First-principles data

[r2SCAN] Ca3NTe (Pm-3m): lattice parameter along the a axis = 4.855 Å
[GAM] orthorhombic AgGaS2 (010) surface, slab thickness = 4.0 Å (remark: doubtful: it includes the strain energy of another functional's geometry): γ_surf = 0.27 J m⁻²
[r2SCAN+SOC] ordered Mg0.75Cd0.25O (Cmmm), Hg at the Cd position, 1 of 4 replaced: substitutional energy = 2.46 eV
[PBEsol] SrCo4O8 (R-3m), neutral Co vacancy (site 2 of 2), 26 atoms per supercell: DOS near E_F (about ±0.4 eV) = 0.696 states/eV per atom, spin polarisation near the Fermi level = -56.67 %, net spin magnetic moment per cell = 7 μ_B, max. atomic spin moment m_s = 0.792 μ_B
[HSE06] ordered Ga0.4Al0.6As0.2Sb0.8 (010) surface (Cm), slab thickness = 6.4 Å: mean NN distance = 2.575 Å, film thickness measured between the outermost atomic centers = 4.905 Å, separation of the closest pair of atoms = 2.428 Å
[HSE06] SnHfSi2O7 (C2), Ge substituting for Si, 25% Ge: ⟨d⟩ from the doped site to its 4 NNs = 1.744 Å
[PBEsol] CrPt2Ni (I-4m2): lattice parameter along the a axis = 3.712 Å, length of lattice vector c = 7.664 Å
[PBEsol] La5RuTe4 (I4/m) (remark: without LO-TO splitting): top zone-centre optical mode = 144 cm⁻¹
[r2SCAN] Hf2MoO6 (C2/m): reflectance R at λ = 589 nm = 16.67 %, index of refraction at 589 nm = 2.380, imaginary part of the refractive index at 589 nm = 0.023, index of refraction at 193 nm = 2.487, imaginary part of the refractive index at 193 nm = 0.788
[r2SCAN+D3(BJ)] ordered Sn0.5Ge0.5SSe (P222): electron effective mass m* = 0.58 m0
[r2SCAN] ZrAuZn2 (110) surface (F-43m), slab thickness = 9.1 Å: mean NN distance = 2.717 Å, film thickness measured between the outermost atomic centers = 7.986 Å, separation of the closest pair of atoms = 2.685 Å
[optB88-vdW] Ca2Rh2In7Sn (Pmm2), middle pair (remark: doubtful: it includes the strain energy of another functional's geometry): pair interaction energy E_int (negative values indicate attraction) = 0.077 eV